Computed values

1. delafossite AgInO2 (R-3m), Y substituting for Ag, 1 in 16: PBEsol (remark: doubtful) substitutional energy -3.87 eV
2. Pt4V (C2/m, #12), Mn_V, substituted fraction x = 1/6: r2SCAN (remark: doubtful) substitutional energy 0.17 eV
3. RuPt (P4/nmm), Zn substituting for Pt, 1 in 16: PBEsol substitutional energy -0.33 eV
4. fcc Au, Nb_Au, substituted fraction x = 1/27: r2SCAN (remark: doubtful) substitutional energy 0.56 eV
5. rock salt PbTe, Au_Pb, substituted fraction x = 1/16: r2SCAN substitutional energy 2.12 eV
6. Sr2NbO4 (I4/mmm), In substituting for Nb, 1 in 5: r2SCAN substitutional energy 1.88 eV
7. Bi6I12PbPt (R-3, #148), Cl_I (2-fold site), substituted fraction x = 1/24: LDA (remark: doubtful: it includes the strain energy of another functional's geometry) substitutional energy -0.28 eV
8. Mo3VSe7Te (Cm), As substituting for Se (site 3 of 5), 1 in 28: r²SCAN+SOC (remark: doubtful: it includes the strain energy of another functional's geometry) substitutional energy 1.41 eV
9. NiAs-type MgTe (P6_3/mmc, #194), Cl_Te, substituted fraction x = 1/36: r2SCAN substitutional energy -0.07 eV
10. Ag3Ba4Pd (Pmm2, #25), Au_Pd, substituted fraction x = 1/4: rev-vdW-DF2 substitutional energy -0.53 eV
11. Hg2MgS8Zn5 (P3m1, #156), Al_Zn (site 4 of 5), substituted fraction x = 1/15: WC (remark: doubtful: it includes the strain energy of another functional's geometry) substitutional energy 0.38 eV
12. chalcopyrite CdP2Sn, Bi_P, substituted fraction x = 1/16: PET-MAD-S 1.6 (machine-learned potential) substitutional energy 0.89 eV
13. Hf5Si4 (P41212), Ta substituting for Hf (6-fold site), 1 in 20: PBEsol substitutional energy 0.08 eV
14. AgBa4Rh2 (I-42d, #122), In_Ag, substituted fraction x = 1/4: rMS-RPBEl (remark: doubtful: it includes the strain energy of another functional's geometry) substitutional energy 0.27 eV
15. chalcopyrite As2SiZn (I-42d, #122), Be_Si, substituted fraction x = 1/8: PET-OMat-S (machine-learned potential) substitutional energy 0.64 eV
16. AlBa2Zn2 (C2/m, #12), Li_Zn (9-fold site), substituted fraction x = 1/12: PBEsol substitutional energy 0.45 eV